Simulation summary

r²SCAN run on Ba2Zn5Sn3 (Ibam), 119Sn Mössbauer spectrum finished: mean isomer shift against CaSnO3 or SnO2 = 1.98 mm/s
r²SCAN run on monoclinic LiInMo2O8 (#15) finished: electron density of states mass = 8.2 m_e, effective density of conduction states at 300 K = 5.9e+20 per cm³, distance to the next conduction band = 0.06 eV, hole mass = 4.0 m_e, hole density of states mass = 5.7 m_e, effective density of valence states at 300 K = 3.4e+20 per cm³
r²SCAN run on Hf6Ni16Ge7 (Fm-3m) finished: absorption of a small sphere in water (400 to 700 nm) = 16 μm²/μm³, absorption of a small sphere in water (700 to 1350 nm) = 5.9 μm²/μm³
r2SCAN+rVV10 run on C9H10N2O4S (P21) finished: electron effective mass = 2.80 electron masses